First-principles data

1T-TiSe2 in P-3m1; r2SCAN+rVV10; E$_{exfol}$: 21.8 meV/Å²; non-dispersion part of the exfoliation energy: 5.33 meV/Å²
orthorhombic LaYO3 in Pnma; r2SCAN+rVV10, with faces that a learned potential relaxed and DFT didn't; energy of formation of a 5 nm nanocrystal based on surface slabs optimised with an ML potential instead of DFT: -3.657 eV atom⁻¹
ordered CaTe$_{0.75}$S$_{0.25}$ in P$\bar{4}$3m; r2SCAN+rVV10; density: 2.99 g/cm3; energy relative to competing phases: 350 meV atom⁻¹; atomization energy per atom: 4.15 eV atom⁻¹
MnPd$_{7}$Ge$_{2}$ in I4/mmm, (001) surface; r2SCAN meta-GGA; surface energy γ: 1.44 J m-2
Bi$_{2}$WO$_{4}$(TeO$_{3}$)$_{2}$ in C2/c; HSE06+D3; total magnetic moment per atom: 0.00 μ_B/atom
LiTbS$_{2}$ in R$\bar{3}$m; HSE06 hybrid DFT (remark: 4f levels left out); theoretical energy band gap: 2.69 eV
VNi$_{8}$ in I4/mmm; DFT (PBEsol); shear modulus μ: 103 GPa; modulus of elasticity: 270 GPa
Ba$_{2}$Cu$_{2}$Al in R$\bar{3}$m; r2SCAN meta-GGA (remark: the magnetic order is undecided); total magnetic moment per atom: 0.07 μ_B/atom
barium orthovanadate (Ba$_{3}$V$_{2}$O$_{8}$) in R$\bar{3}$m; r2SCAN+rVV10; density: 5.25 g/cm3; energy relative to competing phases: -151 meV atom⁻¹; atomization energy per atom: 6.22 eV atom⁻¹ [experiment: density = 5.14 g/cm³]
CaRh$_{6}$GeP$_{3}$ in P$\bar{6}$m2, (0001) surface, sites: 2; RPA, on RPBE's structures; RPA adsorption energy of CO: -1.90 eV
SrPt$_{2}$As$_{2}$ in P2$_{1}$/c; r2SCAN meta-GGA; total magnetic moment per atom: 0.00 μ_B/atom
CrZn$_{15}$Ge$_{16}$P$_{32}$ in I$\bar{4}$; HSE06 hybrid DFT (remark: the magnetic order is undecided); total magnetic moment per atom: 0.06 μ_B/atom